Simulation summary

## Ca3MgFe4Sn12 (P42/mmc)
DFT (r2SCAN) results
volume: 23.0 Å^3/atom

## Mn2NF (I41/amd)
DFT (r2SCAN) results
calculated bandgap energy: 0.77 eV

## AlPO4 (P-1)
DFT (r2SCAN) results
density: 2.79 g cm⁻³
energy above the convex hull of competing phases: 20 meV atom⁻¹
atomisation energy per atom: 5.90 eV atom⁻¹
experimental value: AlPO4 (berlinite, P3121): density = 2.57 g/cm³

## ZrTi$_{2}$C$_{3}$ (P$\bar{3}$m1)
DFT (r2SCAN) results
bulk elastic modulus: 247 GPa

## LaAg$_{3}$Sb$_{2}$ (I4/mmm)
r2SCAN+rVV10 results
magnetic moment: 0.00 μ_B/atom

## ZnGa(CN2)N (P2221)
r2SCAN+rVV10 results
volume: 12.2 Å^3/atom

## NiAlGe$_{2}$ (Pnma)
DFT (r2SCAN) results
magnetic moment: 0.00 μ_B/atom

## GdNbSiN$_{4}$ (Cc)
r2SCAN+rVV10 results
maximum local magnetic moment: 6.89 μB
volume magnetization μ$_{0M}$: 0.00 T
energy of the lowest non-ferromagnetic order relative to the ferromagnetic state: -1 meV per magnetic atom

## CuRuO3 (P1)
DFT (r2SCAN) results
formation enthalpy: -0.98 eV atom⁻¹

## La$_{3}$TiBi$_{5}$ (P6$_{3}$/mcm)
DFT (r2SCAN) results
magnetic moment: 0.00 μ_B/atom

## Zr$_{12}$Nb$_{3}$Ni$_{15}$In$_{10}$Bi$_{5}$ (C2), (10$\bar{1}$)-oriented surface, no spin
DFT (r2SCAN) results
E$_{surf}$: 1.65 J/m2

## ZnNi$_{3}$O$_{4}$ (I4/mmm)
r2SCAN+U results
formation enthalpy: -1.32 eV atom⁻¹